Computed values

| crystal | symmetry | system | functional | surface energy [J/m²] |
|---|---|---|---|---|
| Cr4CoAlB4 | Pmm2 | (111) surface plane | r2SCAN | 2.64 |